Calculated properties

| crystal | case | method | result |
|---|---|---|---|
| Mo(CO)6 adsorbed on Mo(110) already carrying 4.6 CO adsorbates per square nanometre | A = 1.75 nm² | rev-vdW-DF2 | shortest Mo_ads–Mo_surf distance 2.77 Å; closest C(ads)–Mo(surf) contact 2.06 Å; closest O(ads)–Mo(surf) contact 2.14 Å; longest molybdenum-carbon bond length in the adsorbate 2.41 Å; longest carbon-oxygen bond length in the adsorbate 1.35 Å |
| Mo(NH3)I on Mo/N-terminated β-Mo2N(001) | - | rev-vdW-DF2 | shortest Mo_ads–Mo_surf distance 2.46 Å; closest I(ads)–Mo(surf) contact 2.84 Å; adsorbate Mo–I bond length 2.90 Å; adsorbate Mo–N bond length 2.25 Å; adsorbate N–H bond length 1.02 Å |